Calculated properties

[vdW-DF2] ZrPdSn (Pnma, orthorhombic), (100) surface plane, t_film = 13.0 Å: work function = 4.67 eV
[DFT (PBEsol)] BaRhTeO6 (P312, trigonal): volume = 15.2 Å³ per atom
[r2SCAN+rVV10+SOC] WSnS4 (Pmmn, orthorhombic), isolated sheet, thickness of 4 layers: cleavage energy = 0.37 J/m²
[DFT (r2SCAN)] BaLaTe2 (P63/mmc, hexagonal), neutral Te vacancy (V_{Te}), calculated in a cell of 32 atoms: mean outward shift of the defect site's first shell of neighbours = -0.017 Å, largest shift of a host atom = 0.042 Å